crystal; symmetry; method; remark; highest phonon wavenumber at q = 0 (without LO–TO splitting) [cm⁻¹]
BiKSeTe; R3m, no. 160; PET-OMAD-S (machine-learned potential); without LO-TO splitting; 143
Hf2Nb3TiC6; C2/m; PBEsol; without LO-TO splitting; 713